Simulation summary

* H/Si(100)-(2×1) with one H at each end of every dimer, reaction Si-H* + AlMe3 → Si-Me* + AlHMe2 (ligand's swap with surface hydrogen), periodic cell with a 1.18 nm² cross section: RPBE//r2SCAN+rVV10 (remark: not checked against measurements) adsorption energy prior to reaction (negative values indicate binding) 0.22 eV, reaction energy from separated reactants to separated products 0.15 eV, final-state energy with the by-product desorbed, referenced to the isolated reactants (best site found) 0.10 eV, energy change on going from infinitely separated reactants to surface-bound products, before any desorb 0.55 eV, energy required to desorb the gaseous product -0.40 eV
* α-cristobalite SiO2(101) with 4.9 single silanols per nm², reaction O-Sn(OMe)3* + H2O → O-Sn(OH)(OMe)2* + MeOH (co-reactant's ligand exchange; following O-H* + Sn(OMe)4 → O-Sn(OMe)3* + MeOH; the grafted Sn is bonded to one O and one OH of the surface), 1.63 nm² cell: r2SCAN+rVV10 (remark: not checked against measurements) adsorption energy prior to reaction (negative values indicate binding) -0.98 eV, reaction energy from separated reactants to separated products 0.06 eV, final-state energy with the by-product desorbed, referenced to the isolated reactants (best site found) 0.01 eV, energy change on going from infinitely separated reactants to surface-bound products, before any desorb -0.97 eV, energy required to desorb the gaseous product 1.04 eV
* H-covered Ge(111) with one adatom bound to each topmost Ge, etch step (*Ge)GeH2(OH) + HCl(g) → *GeH + GeH2Cl(OH)(g) (HCl breaking the last Ge-Ge back bond), periodic slab with a lateral area of 1.25 nm²: HSE06-D3(BJ)//r2SCAN+rVV10 with a ωB97M-V cluster correction (remark: not checked against measurements) pre-reaction adsorption energy (negative = favorable) -0.37 eV, reaction energy from separated reactants to separated products -0.14 eV, final-state energy relative to the separated reactants (products still adsorbed) -0.44 eV, E_des of the gaseous product 0.30 eV
* ZrO₂(001) (monoclinic phase, bare surface), etch step CH3Cl(g) → CH3 (on 1 O) + Cl (on 2 Zr) (CH3Cl breaking its C-Cl bond), lateral cell area of 1.07 nm²: ωB97M-V//r2SCAN+rVV10 (remark: not checked against measurements; the surface is metastable, as it has a lower form) pre-reaction adsorption energy, negative for a bound state -0.88 eV, reaction energy from the separated reactants to the product -2.08 eV